DFT results

Compound  Symmetry  System  Theory  Remark  Result
VNi3Se4  P-43m  Mn substituting for V, 1 in 4  r2SCAN meta-GGA  -  near-EF spin polarization -12.59 %; net spin magnetic moment per cell 3.999 Bohr magnetons; largest atomic spin magnetic moment 3.081 Bohr magnetons
FeNi5  No. 65  (010) slab, t_film = 15.6 Å  HSE06 hybrid DFT  doubtful  near-EF spin polarization -31.99 %
CrAg8  No. 139  neutral silver vacancy (next to 10 Ag and 2 Cr), periodic cell with 27 atoms  mBEEF  doubtful  near-EF spin polarization -9.15 %
Rh2PtNi  No. 123  iron-for-platinum substitution, 1 of 8 replaced  r2SCAN meta-GGA  doubtful: the average over energy may be far from the value at the Fermi level itself, and can even change the other way  near-EF spin polarization -29.61 %
NdTe  -  film with its surfaces parallel to the (001) planes, about 10 Å thick, with yttrium in place of the outermost neodymium  DFT (PBEsol)  -  near-EF spin polarization 70.76 %; largest atomic spin magnetic moment 3.456 Bohr magnetons
Fe3SnC  No. 221  indium-for-tin substitution, 1 of 8 replaced  HISS  -  near-EF spin polarization -22.64 %; largest atomic spin magnetic moment 2.079 Bohr magnetons
ZrVSnSe6  No. 8  nanosheet, 2 layers thick  r2SCAN+D3(BJ)  doubtful  near-EF spin polarization 67.62 %
Mg2Rh5CoB2  No. 127  -  HSE06 hybrid DFT  doubtful: the run may have ended in a false, metastable or unconverged electronic or spin state  near-EF spin polarization -5.63 %
Ba2Cu2CoO2S2  No. 139  neutral copper vacancy, periodic cell with 36 atoms  DFT (PBEsol)  doubtful  near-EF spin polarization -45.90 %
Ni2CuAl  No. 166  silicon-for-aluminum substitution, with 12.5% silicon  r2SCAN meta-GGA  doubtful: the average over energy may be far from the value at the Fermi level itself, and can even change the other way  near-EF spin polarization -41.23 %
MnAu12Cu3  No. 123  -  DFT (PBEsol)  -  near-EF spin polarization -12.25 %; largest atomic spin magnetic moment 4.186 Bohr magnetons
Sc3ZrCo8  No. 160  neutral scandium vacancy (next to 12 Co, 3 Sc and 1 Zr), periodic cell with 36 atoms  r2SCAN+rVV10  -  near-EF spin polarization -46.96 %; net spin magnetic moment per cell 24.91 Bohr magnetons; largest atomic spin magnetic moment 1.579 Bohr magnetons
FeV2O4  Fd-3m  -  DFT-LDA  doubtful: the result may have an error that comes from the set-up or the analysis  near-EF spin polarization -73.04 %
TaPdCu4  No. 216  vanadium-for-tantalum substitution, 1 of 4 replaced  r2SCAN meta-GGA  -  near-EF spin polarization 7.39 %; net spin magnetic moment per cell 2.335 Bohr magnetons; largest atomic spin magnetic moment 2.293 Bohr magnetons
Pt4NiAu  No. 123  -  r2SCAN+rVV10  doubtful  near-EF spin polarization -24.44 %
1T-SiTe2  P-3m1  Mn substituting for Si, 1 in 9  r2SCAN+rVV10  -  near-EF spin polarization 1.72 %; largest atomic spin magnetic moment 3.401 Bohr magnetons
FeRh5Ga4  No. 123  (110) slab, t_film = 4.2 Å  AM05  doubtful  near-EF spin polarization -19.32 %
Eu2PI  R-3m  neutral Eu vacancy, 28-atom cell  r2SCAN meta-GGA  -  near-EF spin polarization 99.99 %; net spin magnetic moment per cell 89 Bohr magnetons; largest atomic spin magnetic moment 6.828 Bohr magnetons
L10 AuCu  -  cobalt-for-copper substitution, 1 of 16 replaced  optB88-vdW  doubtful  near-EF spin polarization -25.76 %
Mg2VO4  Fd-3m  Ga substituting for Mg, 1 in 8  HSE06 hybrid DFT  -  near-EF spin polarization 100 %; net spin magnetic moment per cell 5 Bohr magnetons
Co  No. 166  (0001) slab, t_film = 6.7 Å  r2SCAN meta-GGA  doubtful  near-EF spin polarization -55.46 %
CoNi5Cu4  No. 123  (110) slab, t_film = 3.5 Å  DFT (PBEsol)  doubtful  near-EF spin polarization -69.08 %
HoAu2  No. 139  (100) slab, t_film = 3.7 Å  r2SCAN meta-GGA  -  near-EF spin polarization -63.62 %; largest atomic spin magnetic moment 3.617 Bohr magnetons
SrMoF6  R-3  -  r2SCAN meta-GGA  -  near-EF spin polarization 100 %; largest atomic spin magnetic moment 1.296 Bohr magnetons